Computed values

We ran LAK on r2SCAN geometries on an O atom (bonded to 3 Ga; 3.32 Å from the defect) at an O vacancy holding two H (charge 0; as two H on metals; the missing O was bonded to 3 Ga; nearest metals Ga at 1.8 Å, Ga at 1.9 Å, Ga at 2.0 Å, Ga at 2.8 Å and Ga at 3.2 Å) in amorphous Ga2O3 (remark: such values missed their lab check; a learned potential made the glass) and found that its quadrupole coupling C_Q of ¹⁷O is 4.98 MHz.
We ran LAK on r2SCAN geometries on an O atom (bonded to 1 In and 2 Ga; 3.98 Å from the defect) at an O vacancy holding two H (charge 0; as two H on metals; the missing O was bonded to 3 In and 1 Ga; nearest metals In at 2.1 Å, Ga at 2.2 Å, In at 2.3 Å, In at 2.4 Å and In at 3.3 Å) in amorphous oxide of In and Ga in the atomic ratio 3:1 (remark: such values missed their lab check; a learned potential made the glass) and found that its quadrupole coupling C_Q of ¹⁷O is 4.23 MHz.
When an O atom (bonded to 2 In and 1 Ga; 3.60 Å from the defect) at an O vacancy holding one H (charge +1; as H on metal; the missing O was bonded to 1 In and 2 Ga; nearest metals Ga at 1.7 Å, Ga at 2.1 Å, In at 2.5 Å, Ga at 3.0 Å and Zn at 3.6 Å) in a-InGaZnO (In:Ga:Zn = 3:2:1) is calculated with HSE06 on r2SCAN geometries (remark: such values missed their lab check; a learned potential made the glass), the quadrupole coupling C_Q of ¹⁷O is 4.71 MHz.
When an O atom (bonded to 1 In and 2 Ga; 3.73 Å from the defect) at an O vacancy (charge +2; the missing O was bonded to 1 In and 2 Ga; nearest metals Ga at 2.0 Å, In at 2.1 Å, In at 2.8 Å, Ga at 3.0 Å and Ga at 3.1 Å) in amorphous InGaZnO4 quenched at 270 K/ps is calculated with LAK on r2SCAN geometries (remark: such values missed their lab check; a learned potential made the glass), the quadrupole coupling C_Q of ¹⁷O is 5.92 MHz.
When an O atom (bonded to 2 In and 2 Zn; 3.50 Å from the defect) at an O vacancy (charge +2; the missing O was bonded to 1 In and 3 Zn; nearest metals Zn at 1.9 Å, Zn at 2.3 Å, In at 2.3 Å, Zn at 2.6 Å and Zn at 2.9 Å) in amorphous In-Zn oxide (In:Zn = 1:2) is calculated with LAK on r2SCAN geometries (remark: such values missed their lab check; a learned potential made the glass), the quadrupole coupling C_Q of ¹⁷O is -1.57 MHz.
We ran DFT-r2SCAN on an O atom (bonded to 2 Ga and 1 Zn; 2.97 Å from the defect) at interstitial H (charge -1; as a hydroxyl; nearest metals Ga at 2.4 Å, Ga at 2.5 Å, Ga at 2.6 Å, Ga at 2.6 Å and Ga at 2.9 Å) in amorphous oxide of Ga and Zn in the atomic ratio 5:1 (remark: such values missed their lab check; a learned potential made the glass; metals trap two of the electrons; includes a lasting rearrangement of the glass) and found that its quadrupole coupling C_Q of ¹⁷O is 5.53 MHz and its field-gradient asymmetry η is 0.66.
We ran LAK on r2SCAN geometries on an O atom (bonded to 1 In and 2 Ga; to 1 In and 3 Ga without the defect; 3.62 Å from the defect) at an O vacancy (charge 0; the missing O was bonded to 2 In and 1 Ga; nearest metals Ga at 1.4 Å, In at 2.1 Å, In at 2.5 Å, Ga at 2.9 Å and Ga at 3.3 Å) in amorphous oxide of In and Ga in the atomic ratio 1:2 (remark: such values missed their lab check; a learned potential made the glass) and found that its quadrupole coupling C_Q of ¹⁷O is 5.45 MHz.
We ran HSE06 on r2SCAN geometries on an O atom (bonded to 1 In, 2 Ga and 1 Zn at 1.94 to 2.30 Å) in a-InGaZnO (In:Ga:Zn = 2:3:1) (non-defective cell, melt-quench realization 6) (remark: such values missed their lab check; a learned potential made the glass) and found that its quadrupole coupling C_Q of ¹⁷O is 2.66 MHz.
When an O atom (bonded to 3 Ga; 2.83 Å from the defect) at interstitial H (charge +1; as a hydroxyl; nearest metals Ga at 2.4 Å, Zn at 2.4 Å, Ga at 2.6 Å, Ga at 3.1 Å and Ga at 3.3 Å) in amorphous Ga-Zn oxide (Ga:Zn = 2:1) is calculated with HSE06 on r2SCAN geometries (remark: such values missed their lab check; a learned potential made the glass), the quadrupole coupling C_Q of ¹⁷O is 6.00 MHz.
When an O atom (bonded to 1 In and 3 Zn; 2.78 Å from the defect) at an O vacancy (charge 0; the missing O was bonded to 1 Ga and 2 Zn; nearest metals Zn at 1.6 Å, Ga at 1.6 Å, Zn at 2.1 Å, Zn at 3.3 Å and Ga at 3.3 Å) in a-InGaZnO (In:Ga:Zn = 1:1:2) is calculated with HSE06 on r2SCAN geometries (remark: such values missed their lab check; a learned potential made the glass; includes a lasting rearrangement of the glass), the quadrupole coupling C_Q of ¹⁷O is -3.64 MHz.
When an O atom (bonded to 2 In and 2 Zn; 3.58 Å from the defect) at interstitial H (charge -1; as a hydroxyl; nearest metals Ga at 2.3 Å, Zn at 2.3 Å, Zn at 2.6 Å, Zn at 2.7 Å and Zn at 2.8 Å) in amorphous In-Ga-Zn oxide (In:Ga:Zn = 1:3:6) is calculated with LAK on r2SCAN geometries (remark: such values missed their lab check; a learned potential made the glass; metals trap two of the electrons, and in HSE06 such forms are almost never as stable as charge +1), the quadrupole coupling C_Q of ¹⁷O is -2.12 MHz.
When an O atom (bonded to 3 In and 1 Zn at 2.05 to 2.23 Å) (the lower in coupling of 2 such) in amorphous In-Zn oxide (In:Zn = 5:1) (defect-free, quenched sample 7) is calculated with DFT-r2SCAN (remark: such values missed their lab check; a learned potential made the glass), the quadrupole coupling C_Q of ¹⁷O is -2.16 MHz and the field-gradient asymmetry η is 0.62.